DFT results

Crystal & Space group & Functional & Hole effective mass (harmonic mean over directions) [m_0] \\
\hline
YIn2AlN4 & Pm & DFT-PBE & 1.540 \\